With DFT (r2SCAN), we obtain for LaMnSi (P4/nmm) a calculated band gap of 0.00 eV.